Computed values

Formula	Space group	observed	Functional	Result
I3Si	R-3	-	r2SCAN+D4	crystallographic density D_x 4.00 g/cm^3; energy relative to the most stable decomposition products -18 meV/atom
Te3Y2	Fddd	-	HSE06	computed minimum direct band gap 1.18 eV
GaIr2Pa	P63/mmc	-	r²SCAN	formation energy -0.8 eV/atom
CsHgPrSe3	Cmcm	density 6.153 g/cm³ (orthorhombic, 153 K, calculated from X-ray cell)	PBE	crystallographic density D_x 5.68 g/cm^3; energy relative to the most stable decomposition products -25 meV/atom
BeSiB2O6	P1	-	HSE06	V/N 9 A^3/atom
Fe2Mn2Rb3S6	C2/m	-	r²SCAN	largest atomic magnetic moment 4.06 Bohr magnetons; μ_0M 0.00 T; energetic preference for ferromagnetism over the lowest-lying alternative ordering -209 meV per magnetic atom
CuSe3ThTl	Cmcm	-	DD-r2SCANH with spin-orbit coupling	excess of the smallest direct bandgap over the fundamental bandgap at the DD-r2SCANH level 0.12 eV
GeLa2Se3Th	Cc	-	r2SCAN+rVV10	G 42 GPa; Young's modulus 105 GPa